Crystal	Space group	System	Method	Remark	Result
reaction between neutral C₂H₇NO and the [Cu(H₂O)₄]⁺ cation in water that yields [Cu(C₂H₇NO)(H₂O)]⁺ and releases 3 H₂O	-	ligand, in any protonation state: ethanolamine	r²SCAN-D4/SMD//B3LYP-D4 with 12 explicit outer waters	the same calculation in ωB97M-V/SMD missed its lab check; the method's mean absolute error on like measurements is 1.9 log units	log10 of the binding constant at 25 °C 4.4
gaseous IrCp(CO)2	-	name: dicarbonyl(cyclopentadienyl)iridium	ωB97M-V without VV10//ωB97X-D3(BJ)	not checked against measurements	mean static electronic polarizability 17.3 Å³
tetragonal (P42/nmc) Hf0.5Zr0.5O2 with Sr on 6.25% of the cation sites and compensating vacancies on 3.12% of the O sites	-	clamped to the polar phase's (111) plane at +2% biaxial strain, in its own lowest orientation, one quasi-random Hf15Zr15Sr2O62 cell	r²SCAN+rVV10	the tetragonal cell is distorted, and is tetragonal only on average	mean Bader charge of Sr 1.60 e; mean Bader charge of Hf 2.72 e; mean Bader charge of Zr 2.69 e; mean Bader charge of O -1.36 e
neutral Nb atom interacting with a neutral Sb atom in vacuum	-	lowest electronic state found, relative to the separate atoms	scalar-relativistic ωB97M-V	not checked against measurements	interaction energy (0.8 Å apart) 603.3 eV; interaction energy (0.9 Å apart) 375.4 eV; interaction energy (1 Å apart) 243.9 eV; interaction energy (1.1 Å apart) 162.6 eV; interaction energy (1.2 Å apart) 109.7 eV; interaction energy (1.3 Å apart) 74.30 eV
gas-phase dissociative electron attachment e⁻ + BMe2(NHtBu) → BMe(NHtBu) + CH3⁻	-	-	ωB97M-V//ωB97X-D3(BJ)	not checked against measurements	thermochemical threshold energy at 0 K 4.33 eV
clean GaP(001)-2×4 with mixed dimers	-	neutral Zn atom on Ga's site, 2.36 nm² cell	r²SCAN+rVV10	this method missed its lab check	segregation energy from the sixth atomic layer to the top atomic layer (negative if favourable) 0.15 eV; segregation energy from the sixth atomic layer to the second atomic layer (a fourfold site next to one cation) (negative if favourable) -0.07 eV; segregation energy from the sixth atomic layer to the second atomic layer (a fourfold site next to two cations) (negative if favourable) -0.07 eV; segregation energy from the sixth atomic layer to the second atomic layer (a threefold site next to one cation) (negative if favourable) -0.34 eV; segregation energy from the sixth atomic layer to the fourth atomic layer (negative if favourable) -0.25 eV
the reaction Al(C2H5)2Cl* → Al(C2H5)Cl* + C2H5* on Al-terminated γ-TiAl(110)	-	-	r²SCAN+rVV10//rev-vdW-DF2	the same calculation in rev-vdW-DF2 missed its lab check; the slab's lower magnetic state isn't used	activation barrier from the adsorbed reactant 0.10 eV; energy of the transition state relative to the gas-phase reactant -1.57 eV
amorphous In-Zn-O with In:Zn = 1:5	-	O atom (bonded to 4 Zn; 2.35 Å from the defect) at an O vacancy (charge +2; the missing O was bonded to 4 Zn; nearest metals Zn at 2.0 Å, Zn at 2.4 Å, Zn at 2.4 Å, Zn at 2.5 Å and Zn at 3.2 Å)	DFT (r2SCAN)	not checked against measurements; a learned potential made the glass; includes a lasting rearrangement of the glass; without the cell's charged background, about 0.2 eV higher per unit of positive charge; with the core hole its sign may differ	initial-state O 1s binding-energy shift (relative to its element's mean in the defect-free film) 0.15 eV; initial-state O 1s binding-energy shift (relative to the same atom without the defect) 0.69 eV
Rh_Mo defect 5.0 Å beneath the Si-terminated surface of tetragonal MoSi₂(112)	-	-	BEEF-vdW on rescaled rev-vdW-DF2 geometries	the same calculation in rev-vdW-DF2 missed its lab check on pure metals	substitution energy (Rh taken from solid Rh, Mo returned to solid Mo) 0.50 eV
MgZnO2	Pmc21	Sc on Mg's site, an ordered alloy, with the pure elements as reservoirs	r²SCAN with HSE06 band edges	not checked against measurements	formation energy with Fermi level in mid gap -2.78 eV; most stable charge with Fermi level in mid gap 1 e
Te diffusion along the Σ5 (210)[001] symmetric tilt grain boundary in fcc Ag	-	-	RPBE	the same calculation in r2SCAN missed its lab check	activation energy including any defect formation (along [1-20]) 0.59 eV
silicon	-	bismuth–carbon complex (Bi_Si–C_Si), charge +1, atom: C with 3 Si at 1.99 Å and 1 Bi at 2.40 Å, part of the defect	HSE06 ΔSCF on r²SCAN geometries	such values missed their lab check; one k-point can split like atoms by about 0.3 eV	core-level C 1s binding-energy shift (relative to C on Si's site at charge 0) 0.30 eV
underdense amorphous InGaZnO₄ of density 5.53 g/cm³	-	O atom (bonded to 1 In and 3 Zn; to 2 In and 2 Zn without the defect; 2.81 Å from the defect) at an O vacancy (charge 0; the missing O was bonded to 3 In and 1 Ga; nearest metals In at 2.2 Å, Ga at 2.2 Å, In at 2.4 Å, In at 2.8 Å and In at 3.0 Å)	DFT (r2SCAN)	not checked against measurements; a learned potential made the glass; with the core hole its sign may differ	initial-state O 1s binding-energy shift (relative to its element's mean in the defect-free film) 0.04 eV; initial-state O 1s binding-energy shift (relative to the same atom without the defect) 0.23 eV
amorphous 1:2:1 indium-gallium-zinc oxide	-	O atom (bonded to 2 In, 1 Ga and 1 Zn at 1.93 to 2.32 Å), defect-free, quenched sample 3	LAK on r²SCAN geometries	such values missed their lab check; a learned potential made the glass	quadrupole coupling C_Q of ¹⁷O 2.85 MHz
gas-phase dissociative ionization e⁻ + Ti(OiPr)4 → Ti(OiPr)3⁺ + OiPr + 2 e⁻	-	-	B2GP-PLYP-D3(BJ)//ωB97X-D3(BJ)	not checked against measurements	thermochemical threshold energy at 0 K 10.44 eV
(0001)-oriented β-Si₃N₄ with 6.0 NH₂ and 6.0 NH surface species per nm²	-	band of the antisymmetric deformation of CH3 bonded to C (2 modes per cell) at the reacting site after the step N-H* + Si(nPr)Cl3 → N-Si(nPr)Cl2* + HCl, 1.5 nm² cell	DFT-PBEsol	not checked against measurements; the product may have lower forms	infrared intensity (per cell, field normal to the surface) 7.4 km/mol